With r2SCAN+rVV10, we obtain for C12H24Cl2CuMn2N4O8 in P-1 a T_CW of -338 K.

With r2SCAN+rVV10, we obtain for Br5 Ga2 Sc1 in C2/c an electron effective mass for density of states calculations of 2.4 m_0, an effective conduction band density of states (300 K) of 9.4e+19 per cm³, a ΔE to next CB of 0.08 eV, a valence-band hole effective mass of 1.8 m_0, an effective hole mass for density of states calculations of 4.6 m_0 and an effective density of states in the valence band at 300 K of 2.5e+20 per cm³.

Calculations on B5 O12 Yb3 in Pmna with r2SCAN meta-GGA yield a fully spin-polarised energy range at the top of the valence band of 0.27 eV and an energy separation between the spin-up and spin-down conduction band minima of 5.14 eV.

With r2SCAN meta-GGA, we obtain for Ni1 Pt6 V2 in Fmmm a ⟨q_Bader⟩(V) of 1.37 e, a ⟨q_Bader⟩(Ni) of 0.22 e and a ⟨q_Bader⟩(Pt) of -0.49 e.

Calculations on Ce1 Mn1 O4 Rb2 in P2/m with r2SCAN+U yield a maximum integrated spin magnetization within an atomic sphere of 4.31 Bohr magnetons.

With r2SCAN+U, we obtain for Co4 K1 O12 P3 in Pnnm an O 2p PDOS per atom integrated over occupied states of 5.1 and an occupied O 2p band center relative to the valence band maximum of -3.85 eV.

Calculations on Mg16ZnAl12 in Cm with r2SCAN meta-GGA yield a mean Bader atomic volume of magnesium of 8.1 Å3, a mean Bader atomic volume of zinc of 28.5 Å3 and a mean Bader atomic volume of aluminum of 33.9 Å3.

Calculations on Ba1 K2 Mo2 O8 in R3̄m with r2SCAN meta-GGA yield a mean Bader atomic volume of potassium of 19.0 Å3, a mean Bader atomic volume of barium of 24.6 Å3, a mean Bader atomic volume of molybdenum of 10.9 Å3 and a mean Bader atomic volume of oxygen of 17.2 Å3.

With r2SCAN meta-GGA, we obtain for Y2Sc4S9 in P-3c1 a bulk modulus K of 82 GPa.

Calculations on O1 S2 Sm2 in P2₁/c with r2SCAN meta-GGA yield a principal component of the electric field gradient at the oxygen site of -1.05 ×10²¹ V/m², an EFG asymmetry parameter η at the O site of 0.38, an abs(C_Q) for O of 0.650 MHz and a maximum oxygen nuclear quadrupole resonance (NQR) frequency of 0.190 MHz.

With r2SCAN meta-GGA, we obtain for Ti2Fe3As2 in R3m an atomic volume of 12.8 Å^3/atom.

With r2SCAN meta-GGA, we obtain for Ba1 In2 Pd1 Rh1 in P4/nmm a ⟨q_Bader⟩(Ba) of 1.28 e, a ⟨q_Bader⟩(Rh) of -1.06 e, a ⟨q_Bader⟩(Pd) of -0.77 e and a ⟨q_Bader⟩(In) of 0.28 e.